DFT results

According to r2SCAN, GaIn₅Mg₆ (Cmmm) has a per-atom electron population of the occupied Ga(4p) states of 2.8 and a band center ε_4p − E_F of occupied Ga states of -2.89 eV.
At the r2SCAN level, YPdPt2Ga2 (P-3m1) shows a per-atom electron population of the occupied Y(4d) states of 1.9, a band center ε_4d − E_F of occupied Y states of -2.86 eV, a per-atom electron population of the occupied Pd(4d) states of 9.3, a band center ε_4d − E_F of occupied Pd states of -3.20 eV, a per-atom electron population of the occupied Pt(5d) states of 9.0 and a band center ε_5d − E_F of occupied Pt states of -3.67 eV.
According to r2SCAN, FeCr (Cmme) has a per-atom electron population of the occupied Cr(3d) states of 5.2, a band center ε_3d − E_F of occupied Cr states of -2.33 eV, a per-atom electron population of the occupied Fe(3d) states of 6.8 and a band center ε_3d − E_F of occupied Fe states of -2.60 eV.
According to r2SCAN, WGdN₃ (P2₁/m) has a per-atom electron population of the occupied Gd(5d) states of 1.3, a gadolinium 5d band centre (filled states only, valence band top at zero) of -2.64 eV, a per-atom electron population of the occupied Gd(4f) states of 7.1, a gadolinium 4f band centre (filled states only, valence band top at zero) of -3.28 eV, a per-atom electron population of the occupied W(5d) states of 3.4 and a tungsten 5d band centre (filled states only, valence band top at zero) of -3.82 eV.
At the r2SCAN level, Sc₂CS (R3̄m) shows a per-atom electron population of the occupied Sc(3d) states of 1.7, a per-atom electron population of the occupied C(2p) states of 3.5, a band center ε_2p − E_F of occupied C states of -1.55 eV, a per-atom electron population of the occupied S(3p) states of 4.8 and a band center ε_3p − E_F of occupied S states of -3.86 eV.
At the r2SCAN level, Pd₈Mn₂As (P4/mmm) shows a per-atom electron population of the occupied Mn(3d) states of 5.4, a band center ε_3d − E_F of occupied Mn states of -2.91 eV, a per-atom electron population of the occupied Pd(4d) states of 9.3, a band center ε_4d − E_F of occupied Pd states of -2.75 eV, a per-atom electron population of the occupied As(4s) states of 1.6 and a band center ε_4s − E_F of occupied As states of -12.27 eV.
At the r2SCAN level, AmCs₂O₄ (I4/mmm) shows a per-atom electron population of the occupied Cs(5p) states of 5.9, a cesium 5p band centre (filled states only, valence band top at zero) of -7.67 eV, a per-atom electron population of the occupied Am(6d) states of 1.6, an americium 6d band centre (filled states only, valence band top at zero) of -3.66 eV, a per-atom electron population of the occupied Am(5f) states of 5.8 and an americium 5f band centre (filled states only, valence band top at zero) of -2.12 eV.
According to r2SCAN, AgSc₂C (R3̄m) has a per-atom electron population of the occupied Sc(3d) states of 1.7, a per-atom electron population of the occupied Ag(4d) states of 9.8, a band center ε_4d − E_F of occupied Ag states of -4.87 eV, a per-atom electron population of the occupied C(2p) states of 3.5 and a band center ε_2p − E_F of occupied C states of -2.25 eV.
At the r2SCAN level, PdCa₂K₃O₆ (C2/m) shows a per-atom electron population of the occupied K(3p) states of 5.9, a band center ε_3p − E_F of occupied K states of -12.63 eV, a per-atom electron population of the occupied Pd(4d) states of 7.8, a band center ε_4d − E_F of occupied Pd states of -3.88 eV, a per-atom electron population of the occupied O(2p) states of 5.1 and a band center ε_2p − E_F of occupied O states of -1.55 eV.
According to r2SCAN, Al₂VTi (P4/mmm) has a per-atom electron population of the occupied Ti(3d) states of 3.0, a band center ε_3d − E_F of occupied Ti states of -1.63 eV, a per-atom electron population of the occupied V(3d) states of 3.9, a band center ε_3d − E_F of occupied V states of -1.63 eV, a per-atom electron population of the occupied Al(3p) states of 2.4 and a band center ε_3p − E_F of occupied Al states of -3.31 eV.
According to r2SCAN, Mo₃NaRbO₁₀ (Pnma) has a per-atom electron population of the occupied Rb(4p) states of 6.0, a rubidium 4p band centre (filled states only, valence band top at zero) of -7.99 eV, a per-atom electron population of the occupied Mo(4d) states of 3.4, a molybdenum 4d band centre (filled states only, valence band top at zero) of -3.71 eV, a per-atom electron population of the occupied O(2p) states of 4.7 and an oxygen 2p band centre (filled states only, valence band top at zero) of -2.02 eV.
At the r2SCAN level, RbSrRhF6 (Imma) shows a per-atom electron population of the occupied Rb(4p) states of 6.0, a rubidium 4p band centre (filled states only, valence band top at zero) of -8.92 eV, a per-atom electron population of the occupied Rh(4d) states of 7.1, a rhodium 4d band centre (filled states only, valence band top at zero) of -1.96 eV, a per-atom electron population of the occupied F(2p) states of 5.7 and a fluorine 2p band centre (filled states only, valence band top at zero) of -3.85 eV.
At the r²SCAN+rVV10 level, stannite SnCdAg₂S₄ shows a per-atom electron population of the occupied Sn(5p) states of 2.0, a per-atom electron population of the occupied S(3p) states of 4.9 and a sulfur 3p band centre (filled states only, valence band top at zero) of -3.09 eV.
According to r²SCAN+U+rVV10, K2AgNiBr6 (I4/m) has a per-atom electron population of the occupied Br(4p) states of 5.6 and a band center ε_4p − E_F of occupied Br states of -2.01 eV.
At the r²SCAN+rVV10 level, NbZr₃Se₈ (R3̄m) shows a per-atom electron population of the occupied Zr(4d) states of 2.7, a per-atom electron population of the occupied Nb(4d) states of 3.9, a per-atom electron population of the occupied Se(4p) states of 4.5 and a band center ε_4p − E_F of occupied Se states of -3.10 eV.
At the r2SCAN level, GaAuMgLa (F4̄3m) shows a per-atom electron population of the occupied Ga(4s) states of 1.4, a band center ε_4s − E_F of occupied Ga states of -5.99 eV, a per-atom electron population of the occupied Ga(4p) states of 2.4 and a band center ε_4p − E_F of occupied Ga states of -1.89 eV.
At the r2SCAN level, Ca₂O₂H₂IBr (Cm) shows a per-atom electron population of the occupied Br(4p) states of 5.8 and a bromine 4p band centre (filled states only, valence band top at zero) of -1.72 eV.
At the r²SCAN+rVV10 level, Bi₂CoLa₆ (Amm2) shows a per-atom electron population of the occupied La(5d) states of 2.2, a band center ε_5d − E_F of occupied La states of -1.49 eV, a per-atom electron population of the occupied La(4f) states of 0.1, a band center ε_4f − E_F of occupied La states of -1.15 eV, a per-atom electron population of the occupied Co(3d) states of 7.8 and a band center ε_3d − E_F of occupied Co states of -1.73 eV.
According to r2SCAN, TiSr₆O₈ (Fm3̄m) has a per-atom electron population of the occupied Ti(3d) states of 2.0, a titanium 3d band centre (filled states only, valence band top at zero) of -2.10 eV, a per-atom electron population of the occupied O(2p) states of 5.3 and an oxygen 2p band centre (filled states only, valence band top at zero) of -1.19 eV.
According to r²SCAN+rVV10, PuLaRb₂Se₄ (P2/m) has a per-atom electron population of the occupied Pu(5f) states of 5.3, a plutonium 5f band centre (filled states only, valence band top at zero) of -0.65 eV, a per-atom electron population of the occupied Se(4p) states of 4.8 and a selenium 4p band centre (filled states only, valence band top at zero) of -2.20 eV.
According to r2SCAN, Ag₂PtPdBa₆ (P2₁/c) has a per-atom electron population of the occupied Ba(5p) states of 6.0, a band center ε_5p − E_F of occupied Ba states of -14.28 eV, a per-atom electron population of the occupied Pd(4d) states of 9.7, a band center ε_4d − E_F of occupied Pd states of -2.87 eV, a per-atom electron population of the occupied Pt(5d) states of 9.5 and a band center ε_5d − E_F of occupied Pt states of -3.05 eV.
At the r2SCAN level, CuPt₂Hf (P4/mmm) shows a per-atom electron population of the occupied Hf(5d) states of 2.9, a band center ε_5d − E_F of occupied Hf states of -3.79 eV, a per-atom electron population of the occupied Pt(5d) states of 9.0, a band center ε_5d − E_F of occupied Pt states of -3.90 eV, a per-atom electron population of the occupied Cu(3d) states of 9.7 and a band center ε_3d − E_F of occupied Cu states of -2.79 eV.
At the r2SCAN level, RhCrTa₆ (I4/mmm) shows a per-atom electron population of the occupied Ta(5d) states of 4.0, a band center ε_5d − E_F of occupied Ta states of -2.19 eV, a per-atom electron population of the occupied Cr(3d) states of 5.3, a band center ε_3d − E_F of occupied Cr states of -1.35 eV, a per-atom electron population of the occupied Rh(4d) states of 8.1 and a band center ε_4d − E_F of occupied Rh states of -3.81 eV.
According to r²SCAN+rVV10, CdAg₅Cl₁₂ (P1̄) has a per-atom electron population of the occupied Ag(4d) states of 9.5, a silver 4d band centre (filled states only, valence band top at zero) of -3.28 eV, a per-atom electron population of the occupied Cd(4d) states of 10, a cadmium 4d band centre (filled states only, valence band top at zero) of -7.31 eV, a per-atom electron population of the occupied Cl(3p) states of 5.5 and a chlorine 3p band centre (filled states only, valence band top at zero) of -2.47 eV.
At the r²SCAN+rVV10 level, Hg(HF)2(AsF6)2 (P-1) shows a per-atom electron population of the occupied Hg(5d) states of 9.9, a mercury 5d band centre (filled states only, valence band top at zero) of -2.88 eV, a per-atom electron population of the occupied As(4s) states of 0.6, an arsenic 4s band centre (filled states only, valence band top at zero) of -8.55 eV, a per-atom electron population of the occupied As(4p) states of 0.9 and an arsenic 4p band centre (filled states only, valence band top at zero) of -4.68 eV.
At the r2SCAN level, Cd₂Au₄Ca (I4/mmm) shows a per-atom electron population of the occupied Au(5d) states of 9.8, a band center ε_5d − E_F of occupied Au states of -4.60 eV, a per-atom electron population of the occupied Cd(4d) states of 10 and a band center ε_4d − E_F of occupied Cd states of -9.40 eV.
According to r2SCAN, La2Rh4GaSn3 (P-4m2) has a per-atom electron population of the occupied Ga(4s) states of 1.2, a band center ε_4s − E_F of occupied Ga states of -6.48 eV, a per-atom electron population of the occupied Ga(4p) states of 2.0, a band center ε_4p − E_F of occupied Ga states of -2.86 eV, a per-atom electron population of the occupied Sn(5s) states of 1.3 and a band center ε_5s − E_F of occupied Sn states of -7.97 eV.
According to r²SCAN+rVV10, AuRbSe₂ (P4/mbm) has a per-atom electron population of the occupied Rb(4p) states of 6.0, a rubidium 4p band centre (filled states only, valence band top at zero) of -10.50 eV, a per-atom electron population of the occupied Au(5d) states of 9.2, a gold 5d band centre (filled states only, valence band top at zero) of -4.20 eV, a per-atom electron population of the occupied Se(4p) states of 4.7 and a selenium 4p band centre (filled states only, valence band top at zero) of -1.98 eV.
According to r2SCAN, WTi₂Sc (P4/mmm) has a per-atom electron population of the occupied Sc(3d) states of 1.8, a band center ε_3d − E_F of occupied Sc states of -1.12 eV, a per-atom electron population of the occupied Ti(3d) states of 2.9, a band center ε_3d − E_F of occupied Ti states of -1.38 eV, a per-atom electron population of the occupied W(5d) states of 5.2 and a band center ε_5d − E_F of occupied W states of -1.85 eV.
According to r2SCAN, Sc6Sb3As2Te (C2/m) has a per-atom electron population of the occupied Sc(3d) states of 1.8, a band center ε_3d − E_F of occupied Sc states of -2.69 eV, a per-atom electron population of the occupied Sb(5s) states of 1.6, a band center ε_5s − E_F of occupied Sb states of -9.63 eV, a per-atom electron population of the occupied Sb(5p) states of 4.0 and a band center ε_5p − E_F of occupied Sb states of -2.74 eV.
According to r2SCAN, Fe₆V₇ (R3̄m) has a per-atom electron population of the occupied V(3d) states of 3.9, a band center ε_3d − E_F of occupied V states of -1.81 eV, a per-atom electron population of the occupied Fe(3d) states of 6.8 and a band center ε_3d − E_F of occupied Fe states of -2.62 eV.
According to r2SCAN, KB₂₁H₁₈ (C2) has a per-atom electron population of the occupied K(3p) states of 6.0, a potassium 3p band centre (filled states only, valence band top at zero) of -11.99 eV, a per-atom electron population of the occupied B(2p) states of 2.4, a boron 2p band centre (filled states only, valence band top at zero) of -3.06 eV, a per-atom electron population of the occupied H(1s) states of 0.9 and a hydrogen 1s band centre (filled states only, valence band top at zero) of -2.48 eV.